DFT results

1. V₅Pd₇ in C2/m: r2SCAN meta-GGA minimum atomic pair distance r_min 2.589 Å
2. Si7C4Ge3 in P1: r2SCAN meta-GGA average DOS within approximately ±0.4 eV of the Fermi level 0.085 states/eV per atom
3. RhGaSe₃, neutral Rh vacancy (V_Rh) in a sheet, 20-atom cell: r2SCAN meta-GGA (remark: doubtful) CBM depth below vacuum 5.6 eV
4. MgZn₂SSe₂(100) in I4̄m2, 6.0 Å film: DFT-LDA ionization energy 6.0 eV
5. PdCd, film with its surfaces parallel to the (110) planes, about 11 Å thick, with Hg for the outermost Cd: DFT (PBEsol) (remark: doubtful) average DOS within approximately ±0.2 eV of the Fermi level 0.452 states/eV per atom
6. Ni₃Cu₄ in I4/mmm, neutral Cu vacancy (V_Cu) (site 2 of 2), 35-atom cell, Ni-rich: OFR2 (remark: doubtful: it includes the strain energy of another functional's geometry) E_f 1.5 eV
7. InGa₂N₂As in P3m1, neutral As vacancy (V_As), 24-atom cell: HSE06 hybrid DFT average DOS within approximately ±0.4 eV of the Fermi level 0.147 states/eV per atom
8. Hg₂ZnTe₃ in I4̄m2: PET-MAD-S 1.6 (machine-learned potential) V/N 33 A^3/atom
9. FePt2 in I4/mmm, (101) surface, 13.2 Å film: r2SCAN meta-GGA net magnetic moment μ 1.3 μB/atom
10. Rb2ReCl6 in Fm-3m, neutral Re vacancy, 36-atom cell: DFT (PBEsol) (remark: not the ground state) cell spin magnetic moment 5 μB, maximum site-projected spin moment 1.192 μB
11. NbCo in P63/mmc: HSE06 hybrid DFT theoretical energy band gap 0.0 eV
12. CrTi₂ZrN₄ in P4/mmm, neutral Ti-on-Zr antisite defect (Ti_Zr), 32-atom cell: AM05 (remark: doubtful) cell spin magnetic moment 10.11 μB
13. MgPb3S4 in R-3m, (10-10) surface, 3.5 Å film: DFT-LDA theoretical direct band gap 0.300 eV
14. K₃InBr₄ in I4/mmm: DFT (PBEsol) theoretical energy band gap 2.2 eV
15. MgLaNiAl(110) in Cmc2₁, 7.9 Å film: HISS+SOC theoretical energy band gap 0.0 eV
16. Ti₅CuAl₄ in P4/mmm: r²SCAN+rVV10 average DOS within approximately ±0.4 eV of the Fermi level 0.816 states/eV per atom
17. AgAuAl₂O₄(112̄0) in P6̄m2, 7.2 Å film: r2SCAN meta-GGA average nearest-neighbor distance 1.890 Å, slab thickness d between the centres of the outermost atoms 6.011 Å, minimum atomic pair distance r_min 1.764 Å
18. In4Ga3AlP8 in Cm, neutral Ga vacancy (site 1 of 2), 32-atom cell: r²SCAN+rVV10 cell spin magnetic moment 1.062 μB, maximum site-projected spin moment 0.411 μB
19. ScVAu₄(110) in P4/mmm, 9.7 Å film: r2SCAN meta-GGA (remark: doubtful) spin polarization near the Fermi level -3.38 %
20. AgCoF4 in Cmmm: PBEsol+DMFT (remark: not the ground state) maximum long-time d-shell magnetic moment in the paramagnetic phase 2.835 μB, maximum short-time (τ = 0) d-shell moment 2.866 μB
21. PdCuIn₄ in I422, Au replacing Pd (Au_Pd), 25% Au: PBEsol+SOC average DOS within approximately ±0.4 eV of the Fermi level 0.385 states/eV per atom
22. CrN₂ in P6₃/mmc, neutral Cr vacancy (V_Cr), 54-atom cell: r2SCAN meta-GGA average outward displacement of the defect's nearest neighbors 0.080 Å, maximum displacement of a host atom from its unrelaxed position 0.087 Å
23. Ba2CaNbO6 in C2/m: r2SCAN meta-GGA minimum atomic pair distance r_min 1.987 Å
24. KTaO₃ in Pm3̄m, Se replacing O (Se_O), 1 in 24: DFT (PBEsol) substitution energy 5.9 eV